Task: estimate the r²SCAN result for Zn<sub>8</sub>Ca (space group I4/mmm) (remark: elastically unstable).
Answer: elastic stiffness C11 54.9 GPa, elastic stiffness C12 86.9 GPa, elastic stiffness C13 43.5 GPa, elastic stiffness C33 118 GPa, elastic stiffness C44 27.2 GPa and elastic stiffness C66 26.4 GPa

Task: estimate the GW (G0W0@r2SCAN) result for Sn<sub>3</sub>Sr<sub>4</sub>O<sub>10</sub> (space group I4/mmm).
Answer: calculated electronic band gap 4.23 eV

Q: What does r²SCAN give for Al<sub>2</sub>Cu<sub>2</sub>PdNiZr<sub>2</sub> (space group P-4m2)?
A: The avg. Bader vol. (Zr) is 13.4 Å3, the avg. Bader vol. (Ni) is 17.8 Å3, the avg. Bader vol. (Pd) is 22.3 Å3, the avg. Bader vol. (Cu) is 16.3 Å3 and the avg. Bader vol. (Al) is 10.8 Å3.

Q: What does r²SCAN give for Pd2TiIn (space group P4/mmm)?
A: The interband ε<sub>2</sub> at 0.5 eV is 23, the interband ε<sub>2</sub> at 0.75 eV is 29, the interband ε<sub>2</sub> at 1 eV is 31, the interband ε<sub>2</sub> at 1.25 eV is 25, the interband ε<sub>2</sub> at 1.5 eV is 26 and the interband ε<sub>2</sub> at 2 eV is 19.

Q: What does r2SCAN shifted to the HSE06 gap give for Rb4CaZn3F12 (space group Im-3m)?
A: The direct optical absorption onset E<sub>onset</sub> at 10 μm⁻¹ is 8.66 eV, the direct contribution to the absorption coefficient at 589 nm is 0.00 per μm and the η<sub>max</sub> of an ideal 0.5 μm thick solar cell (direct transitions only) is 0.0 %.

Task: estimate the r²SCAN result for AuPtAgF<sub>6</sub> (space group P-31c).
Answer: electron effective mass m<sub>n</sub>* (density of states) 0.60 m_e, N<sub>c</sub> at room temperature 1.2e+19 cm^-3, energy difference between the first and second conduction bands 0.56 eV, effective mass of holes 2.9 m_e, hole density-of-states effective mass 5.5 m_e and valence band effective density of states N<sub>v</sub> at room temperature 3.3e+20 cm^-3

Task: estimate the r²SCAN result for Ga<sub>3</sub>NiY<sub>3</sub>Ge<sub>2</sub> (space group P-62m).
Answer: Y 4d partial density of states at the Fermi level per eV per Y atom 0.56, Ni 3d partial density of states at the Fermi level per eV per Ni atom 0.77, Ga 4s partial density of states at the Fermi level per eV per Ga atom 0.069, Ga 4p partial density of states at the Fermi level per eV per Ga atom 0.22, Ge 4s partial density of states at the Fermi level per eV per Ge atom 0.031 and Ge 4p partial density of states at the Fermi level per eV per Ge atom 0.21

Q: What does r²SCAN give for In2Ta2NbSe6 (space group R32)?
A: The magnitude of C<sub>Q</sub>(Ta) is 650 MHz, the highest pure quadrupole resonance frequency of tantalum is 139 MHz, the Nb-site V<sub>zz</sub> is -4.06 ×10²¹ V/m², the electric field gradient asymmetry η at the niobium nucleus is 0.00, the magnitude of C<sub>Q</sub>(Nb) is 31.4 MHz and the highest pure quadrupole resonance frequency of niobium is 5.23 MHz.